DFT results

rearranged, initially bare monoclinic HfO2(001) surface at an adsorbed HF coverage of 11.4 nm⁻², reaction HF(g) → HF(surface, split or whole), 1.05 nm² surface cell
functional: RPA@PBEsol//r²SCAN+rVV10
remark: not checked against measurements; a rebuilt layer, which a real surface needn't reach
mean differential reaction energy over the range from zero to this coverage: -1.61 eV

β-Si3N4(0001) with 6.0 F and 6.0 NH per nm², after replacing 0.7 N per nm² by 3 F each, reaction N(surface) + 3/2 F2(g) → 3 F(surface) + 1/2 N2(g), 1.50 nm² cell
functional: r²SCAN+rVV10
remark: not checked against measurements; a rebuilt layer, which a real surface needn't reach
mean differential reaction energy over the range from zero to this coverage: -10.09 eV

initially bare AlN(10-10), after adsorbing 2.2 Cl per nm², reaction HCl(g) → Cl(surface) + 1/2 H2(g), 0.93 nm² cell
functional: HSE06//r²SCAN+rVV10
remark: not checked against measurements
mean differential reaction energy over the range from zero to this coverage: -0.65 eV

OH-bearing a-Al2O3 + 0.9 HF(ads)/nm² in a rearranged geometry, reaction HF(g) → HF(surface, split or whole), 1.11 nm² surface cell
functional: RPBE//r²SCAN+rVV10
remark: not checked against measurements; a rebuilt layer, which a real surface needn't reach; one patch of a glass that a learned potential made
mean differential reaction energy over the range from zero to this coverage: -1.40 eV

clean NiAl(110) surface after uptake of 17.3 O atoms/nm², reaction H2O(g) → O(surface) + H2(g), 0.92 nm² surface cell
functional: RPBE//r²SCAN+rVV10
remark: r2SCAN+rVV10 missed its lab check; a rebuilt layer, which a real surface needn't reach; r2SCAN+rVV10's magnetism here may be an artefact
mean differential reaction energy over the range from zero to this coverage: -1.14 eV

initially bare Ru(0001), after adsorbing 7.9 O per nm², reaction 1/2 O2(g) → O(surface), 0.76 nm² cell
functional: r²SCAN+rVV10
remark: this method missed its lab check
mean differential reaction energy over the range from zero to this coverage: -2.92 eV
incremental reaction energy, averaged from 5.3 per nm² up to this coverage: -2.57 eV

hydroxyl-terminated bixbyite In2O3(111) (3.4 bridging OH nm⁻²) with an additional 3.4 HF nm⁻² adsorbed, reaction HF(g) → HF(surface, split or whole), 1.78 nm² surface cell
functional: RPBE//r²SCAN+rVV10
remark: not checked against measurements; a rebuilt layer, which a real surface needn't reach
mean differential reaction energy over the range from zero to this coverage: -0.86 eV
incremental reaction energy, averaged from 2.3 per nm² up to this coverage: -0.73 eV

clean RuAl(110) surface after uptake of 4.0 O atoms/nm², reaction O(g) → O(surface), 1.00 nm² surface cell
functional: RPBE//r²SCAN+rVV10
remark: r2SCAN+rVV10 missed its lab check; r2SCAN+rVV10's magnetism here may be an artefact; this coverage is unstable against its neighbours, or a lower structure was missed
mean differential reaction energy over the range from zero to this coverage: -5.51 eV